amorphous In-Ga-Zn oxide (In:Ga:Zn = 1:3:6), H atom (of a hydroxyl; nearest O at 0.987 and 1.75 Å; its O has Ga at 2.00 Å (which has 5 O), Zn at 2.10 Å (4 O), Zn at 2.15 Å (3 O)) at interstitial H (charge -1; as a hydroxyl; nearest metals Zn at 2.6 Å, Zn at 2.6 Å, Zn at 2.6 Å, Ga at 2.6 Å and Zn at 2.8 Å)
functional: HSE06 on r2SCAN geometries
remark: such values missed their lab check, which had only other elements; a learned potential made the glass; it may ionize in a larger cell; metals trap two of the electrons, and in HSE06 such forms are almost never as stable as charge +1; includes a lasting rearrangement of the glass
C_Q (e²qQ/h) of ²H: 0.226 MHz
asymmetry η<sub>Q</sub> of the quadrupole coupling tensor: 0.03

amorphous InGaO_x (In/Ga = 2/1), H atom (neighbours Ga at 1.57 Å (which has 3 O), In at 2.28 Å (5 O); nearest O at 2.60 and 2.72 Å) at an O vacancy holding one H (charge -1; as H on metal; the missing O was bonded to 2 In and 2 Ga; nearest metals In at 1.9 Å, Ga at 1.9 Å, Ga at 2.1 Å, In at 2.6 Å and Ga at 3.5 Å)
functional: HSE06 on r2SCAN geometries
remark: such values missed their lab check, which had only other elements; a learned potential made the glass; metals trap two of the electrons, and in HSE06 such forms are almost never as stable as charge +1
C_Q (e²qQ/h) of ²H: 0.080 MHz
asymmetry η<sub>Q</sub> of the quadrupole coupling tensor: 0.12

amorphous InGaO_x (In/Ga = 3/1), H atom (neighbours In at 1.97 Å (which has 5 O), In at 2.12 Å (5 O), In at 2.38 Å (5 O); nearest O at 2.60 and 2.62 Å) at an O vacancy holding one H (charge +1; as H on metal; the missing O was bonded to 4 In; nearest metals In at 2.2 Å, In at 2.3 Å, In at 2.3 Å, In at 2.4 Å and In at 3.6 Å)
functional: HSE06 on r2SCAN geometries
remark: such values missed their lab check, which had only other elements; a learned potential made the glass
C_Q (e²qQ/h) of ²H: -0.024 MHz
asymmetry η<sub>Q</sub> of the quadrupole coupling tensor: 0.58

amorphous InGaZnO<sub>4</sub>, H atom (of a hydroxyl; nearest O at 0.983 and 1.73 Å; its O has In at 2.15 Å (which has 5 O), In at 2.20 Å (6 O)) at an O vacancy holding two H (charge 0; as one H on metal and a hydroxyl; the missing O was bonded to 3 In; nearest metals In at 2.0 Å, In at 2.2 Å, In at 2.3 Å, Zn at 3.0 Å and In at 3.2 Å)
functional: LAK on r2SCAN geometries
remark: such values missed their lab check, which had only other elements; a learned potential made the glass; includes a lasting rearrangement of the glass
C_Q (e²qQ/h) of ²H: 0.228 MHz
asymmetry η<sub>Q</sub> of the quadrupole coupling tensor: 0.06

amorphous multicomponent oxide with In, Ga and Zn cations in a mole ratio of 2:1:3, H atom (of a hydroxyl; nearest O at 0.987 and 1.83 Å; its O has Zn at 1.99 Å (which has 4 O), Zn at 2.13 Å (4 O), Zn at 2.16 Å (5 O)) at interstitial H (charge +1; as a hydroxyl; nearest metals Zn at 2.3 Å, Zn at 2.5 Å, Zn at 2.5 Å, Zn at 2.6 Å and Ga at 2.8 Å)
functional: DFT (r2SCAN)
remark: such values missed their lab check, which had only other elements; a learned potential made the glass
C_Q (e²qQ/h) of ²H: 0.232 MHz
asymmetry η<sub>Q</sub> of the quadrupole coupling tensor: 0.01

amorphous GaZnO_x (Ga/Zn = 1/2), H atom (neighbours Ga at 1.66 Å (which has 4 O), Zn at 1.68 Å (3 O); nearest O at 2.56 and 2.59 Å) at interstitial H (charge -1; as H on metal; nearest metals Ga at 1.7 Å, Zn at 1.7 Å, Ga at 2.6 Å, Zn at 2.9 Å and Zn at 3.3 Å)
functional: DFT (r2SCAN)
remark: such values missed their lab check, which had only other elements; a learned potential made the glass; usually not the lowest form at this charge
C_Q (e²qQ/h) of ²H: 0.075 MHz
asymmetry η<sub>Q</sub> of the quadrupole coupling tensor: 0.38

amorphous multicomponent oxide with In, Ga and Zn cations in a mole ratio of 3:1:1, H atom (neighbours In at 1.71 Å (which has 3 O); nearest O at 2.35 and 2.47 Å) at an O vacancy holding one H (charge -1; as H on metal; the missing O was bonded to 3 In and 1 Ga; nearest metals Ga at 1.6 Å, In at 1.8 Å, In at 2.3 Å, In at 2.7 Å and In at 3.4 Å)
functional: DFT (r2SCAN)
remark: such values missed their lab check, which had only other elements; a learned potential made the glass; metals trap two of the electrons, and in HSE06 such forms are almost never as stable as charge +1
C_Q (e²qQ/h) of ²H: 0.068 MHz
asymmetry η<sub>Q</sub> of the quadrupole coupling tensor: 0.09

amorphous In-Ga-Zn oxide (In:Ga:Zn = 5:1:6), H atom (neighbours In at 1.81 Å (which has 4 O), In at 2.19 Å (5 O); nearest O at 2.65 and 2.65 Å) at an O vacancy holding one H (charge -1; as H on metal; the missing O was bonded to 3 In and 1 Ga; nearest metals In at 2.2 Å, In at 2.6 Å, Ga at 2.7 Å, In at 2.8 Å and In at 3.3 Å)
functional: HSE06 on r2SCAN geometries
remark: such values missed their lab check, which had only other elements; a learned potential made the glass; it may ionize in a larger cell; metals trap two of the electrons, and in HSE06 such forms are almost never as stable as charge +1
C_Q (e²qQ/h) of ²H: 0.046 MHz
asymmetry η<sub>Q</sub> of the quadrupole coupling tensor: 0.40

amorphous multicomponent oxide with In, Ga and Zn cations in a mole ratio of 1:1:2, H atom (neighbours Zn at 1.73 Å (which has 3 O), In at 1.97 Å (5 O); nearest O at 2.64 and 2.91 Å) at interstitial H (charge -1; as H on metal; nearest metals Zn at 1.7 Å, In at 2.0 Å, In at 2.8 Å, Zn at 3.1 Å and Ga at 3.4 Å)
functional: HSE06 on r2SCAN geometries
remark: such values missed their lab check, which had only other elements; a learned potential made the glass; usually not the lowest form at this charge
C_Q (e²qQ/h) of ²H: 0.063 MHz
asymmetry η<sub>Q</sub> of the quadrupole coupling tensor: 0.18

amorphous multicomponent oxide with In, Ga and Zn cations in a mole ratio of 4:2:3, H atom (neighbours Zn at 1.58 Å (which has 3 O), Ga at 1.76 Å (4 O); nearest O at 2.35 and 2.44 Å) at an O vacancy with one H 3.7 Å away (charge -1; as H on metal; the missing O was bonded to 1 In, 1 Ga and 2 Zn; the metals nearest to the vacant site are Zn at 1.6 Å, In at 2.0 Å, In at 2.2 Å, Zn at 2.3 Å and Ga at 3.0 Å)
functional: HSE06 on r2SCAN geometries
remark: such values missed their lab check, which had only other elements; a learned potential made the glass; it may ionize in a larger cell; metals trap two of the electrons, and in HSE06 such forms are almost never as stable as charge +1
C_Q (e²qQ/h) of ²H: 0.091 MHz
asymmetry η<sub>Q</sub> of the quadrupole coupling tensor: 0.21

amorphous multicomponent oxide with In, Ga and Zn cations in a mole ratio of 5:1:3, H atom (of a hydroxyl; nearest O at 0.968 and 2.28 Å; its O has Zn at 2.15 Å (which has 4 O), In at 2.22 Å (6 O), Zn at 2.33 Å (5 O)) at interstitial H (charge -1; as a hydroxyl; nearest metals Zn at 2.5 Å, Zn at 2.8 Å, In at 2.8 Å, In at 2.8 Å and Zn at 2.8 Å)
functional: DFT (r2SCAN)
remark: such values missed their lab check, which had only other elements; a learned potential made the glass; it may ionize in a larger cell; metals trap two of the electrons, and in HSE06 such forms are almost never as stable as charge +1; includes a lasting rearrangement of the glass
C_Q (e²qQ/h) of ²H: 0.296 MHz
asymmetry η<sub>Q</sub> of the quadrupole coupling tensor: 0.01

amorphous multicomponent oxide with In, Ga and Zn cations in a mole ratio of 1:1:4, H atom (neighbours Ga at 1.63 Å (which has 3 O), Zn at 1.84 Å (3 O); nearest O at 2.80 and 2.82 Å) at an O vacancy holding two H (charge 0; as two H on metals; the missing O was bonded to 1 In, 1 Ga and 2 Zn; nearest metals Ga at 1.8 Å, Zn at 2.1 Å, In at 2.4 Å, Zn at 2.6 Å and Ga at 3.3 Å)
functional: LAK on r2SCAN geometries
remark: such values missed their lab check, which had only other elements; a learned potential made the glass
C_Q (e²qQ/h) of ²H: 0.065 MHz
asymmetry η<sub>Q</sub> of the quadrupole coupling tensor: 0.37

amorphous Ga-Zn oxide (Ga:Zn = 1:1), H atom (neighbours Zn at 1.59 Å (which has 3 O), Zn at 1.79 Å (4 O); nearest O at 2.40 and 2.75 Å) at interstitial H (charge -1; as H on metal; nearest metals Zn at 1.6 Å, Zn at 1.8 Å, Ga at 3.1 Å, Ga at 3.1 Å and Zn at 3.3 Å)
functional: LAK on r2SCAN geometries
remark: such values missed their lab check, which had only other elements; a learned potential made the glass; usually not the lowest form at this charge
C_Q (e²qQ/h) of ²H: 0.064 MHz
asymmetry η<sub>Q</sub> of the quadrupole coupling tensor: 0.47

amorphous InZnO_x (In/Zn = 2/1), H atom (neighbours In at 1.82 Å (which has 4 O), In at 2.27 Å (5 O); nearest O at 2.81 and 2.89 Å) at an O vacancy holding one H (charge +1; as H on metal; the missing O was bonded to 4 In; nearest metals In at 1.9 Å, In at 2.4 Å, In at 2.4 Å, In at 2.8 Å and Zn at 3.5 Å)
functional: HSE06 on r2SCAN geometries
remark: such values missed their lab check, which had only other elements; a learned potential made the glass
C_Q (e²qQ/h) of ²H: 0.058 MHz
asymmetry η<sub>Q</sub> of the quadrupole coupling tensor: 0.07

amorphous InGaO_x (In/Ga = 1/5), H atom (neighbours Ga at 1.67 Å (which has 3 O), Ga at 1.75 Å (3 O); nearest O at 2.66 and 2.69 Å) at an O vacancy holding one H (charge +1; as H on metal; the missing O was bonded to 3 Ga; nearest metals Ga at 1.9 Å, Ga at 2.2 Å, Ga at 2.5 Å, Ga at 3.4 Å and Ga at 3.4 Å)
functional: LAK on r2SCAN geometries
remark: such values missed their lab check, which had only other elements; a learned potential made the glass; includes a lasting rearrangement of the glass
C_Q (e²qQ/h) of ²H: 0.086 MHz
asymmetry η<sub>Q</sub> of the quadrupole coupling tensor: 0.19

amorphous InZnO_x (In/Zn = 1/2), H atom (neighbours Zn at 1.76 Å (which has 3 O), Zn at 1.94 Å (3 O), In at 2.10 Å (5 O); nearest O at 2.68 and 2.69 Å) at an O vacancy holding two H (charge +2; as one H on metal and a hydroxyl; the missing O was bonded to 1 In and 3 Zn; nearest metals Zn at 1.9 Å, Zn at 2.0 Å, In at 2.2 Å, Zn at 2.2 Å and Zn at 2.8 Å)
functional: HSE06 on r2SCAN geometries
remark: such values missed their lab check, which had only other elements; a learned potential made the glass
C_Q (e²qQ/h) of ²H: 0.033 MHz
asymmetry η<sub>Q</sub> of the quadrupole coupling tensor: 0.83